DFT results

Compound; Symmetry; Case; Method; Remark; Result
B2NP; P3m1; -; rVV10; -; enthalpy of formation -0.3 eV per atom
Ga3AlN2AsP; Cm; -0.75% biaxial strain in the (010) plane; DFT (LDA); -; "a-axis length 6.997 Å; unit-cell parameter b 7.058 Å; length of lattice vector c 4.923 Å; density ρ 5.054 g/cc; average nearest-neighbor distance 2.065 Å; minimum distance from N to its nearest neighbors 1.945 Å"
scandium aluminum gallium nitride ScAlGa2N4; Pm; -; DFT (PBE); -; average nearest-neighbor distance at the 4-coordinate Sc site 2.074 Å
gallium aluminum nitride GaAlN2; P3m1; P3m1 ordering, 17% unlike pairs; DFT (r2SCAN); doubtful: it includes the strain energy of another functional's geometry; configurational energy relative to the ordered P3m1 structure containing 33% unlike pairs 0.113 meV/atom